Simulation summary

BiAs3Se6 (010) surface (space group P2_1/m), 7.7-Å-thick slab | hybrid DFT (HSE06) | calculated smallest direct gap 1.233 eV
CsGaSe2 (space group C2/c) | GW (G₀W₀@r2SCAN) | calculated smallest direct gap 4.107 eV